With MACE-MPA-0 (machine-learned potential), we obtain for BaSrTl4O4 in P2/m (remark: doubtful: it includes the strain energy of another functional's geometry) an E_form of -1.48 eV/atom.

Calculations on Ca4HgSn2 in R-3m with PET-OMat-S (machine-learned potential) yield an E_form of -0.64 eV/atom.

Calculations on rhombohedral NiCo2CuAl4 in R-3m, No. 166 with DFT-PBEsol yield an E_form of -0.51 eV/atom.

With optB88-vdW, we obtain for NaYSSe in R3m an E_form of -2.05 eV/atom.

Calculations on orthorhombic Pt3Ge in Imma, No. 74 with SOGGA11 (remark: doubtful: it includes the strain energy of another functional's geometry) yield an E_form of -0.34 eV/atom.

With GAM, we obtain for rhombohedral CoNi2Ge4 in R-3m, No. 166 an E_form of -0.01 eV/atom.

Calculations on ScSnF5 in Immm with PET-MAD-S 1.6 (machine-learned potential) yield an E_form of -3.41 eV/atom.

Calculations on triclinic C14H14I2N2OZn in P-1, No. 2 with SevenNet-0 (machine-learned potential) (remark: doubtful: it includes the strain energy of another functional's geometry) yield an E_form of -0.22 eV/atom.